DFT results

the reaction ScBr3* → ScBr2* + Br* on Sc/Si-terminated ScSi(010) (axes c < a < b) was studied in optB88-vdW//rev-vdW-DF2 (remark: this method puts whole depositions too far uphill), where its ΔE_rxn (species adsorbed separately) equals 0.53 eV.